Si: silicon with 3 Si added, in charge state +2, structure dcb061; PBEsol; E − E_initial 1.97 eV